Calculated properties

sX-LDA predicts that C2I4O2Pt2 (C2/c) (-0.8% biaxial strain in the (010) plane) has a computed energy band gap of 2.10 eV.
HSE06+D3(BJ) predicts that C₁₀H₁₂Cl₂AgN₄O₂ (P1̄) (P = 6 GPa) has a computed energy band gap of 0.00 eV.
LDA gives HfSnPt2S8 (P2/m) (remark: doubtful: it relaxed to a cell whose proportions differ from the given one's by over 8%) a computed energy band gap of 0.00 eV.
B1WC gives YTeS (Cm) (on the lattice of YSeS) a computed energy band gap of 1.78 eV.
r2SCAN-L gives MnSi (Pm-3m) a computed energy band gap of 0.00 eV. Experiment gives MnSi (P213) a band gap of 0 eV (a metal, no gap).
r2SCAN+D3(BJ) gives C₆H₁₂ (P2₁/c) (P = 3 GPa) a computed energy band gap of 7.39 eV.
DD-r2SCANH gives C₁₀H₆S₂ (P1̄) a computed energy band gap of 4.30 eV.
rVV10 predicts that C12H12F4CuN2 (P-1) (remark: doubtful: two programs disagree under rVV10) has a computed energy band gap of 1.33 eV.